First-principles data

Crystal  Space group  Method  Remark  Formation energy [eV per atom]
monoclinic Sr2PdPtH8  C2/m, No. 12  LAK  doubtful: it includes the strain energy of another functional's geometry  -0.6
Ti5Ta  Cmmm  OFR2  doubtful: it includes the strain energy of another functional's geometry  0.1
tetragonal SrZnPd2Ga  I-4m2, No. 119  PET-OMAD-S (machine-learned potential)  -  -0.6
NbWSe4  P2/m  PBEsol  doubtful: it includes the strain energy of another functional's geometry  -0.5
NaKSeS  P3m1  HSE06  -  -0.9
cubic Mg6SnPbNF  F-43m, No. 216  revTPSS  -  -0.7
hexagonal AlZr6Sn  P-6m2, No. 187  r2SCAN  -  -0.4
trigonal Zr3S4Se2  P3m1, No. 156  SOGGA11  doubtful: it includes the strain energy of another functional's geometry  -1.5
Mg5SSe4  R3m  r2SCAN  -  -1.5
monoclinic Cd6TeS5  Cm, No. 8  r2SCAN+D3(BJ)  -  -0.7
monoclinic Li3AgGe2O6  P2_1, No. 4  WC  doubtful: it includes the strain energy of another functional's geometry  -1.6
Ti6PdAs2  P-62m  HSE06  -  -0.7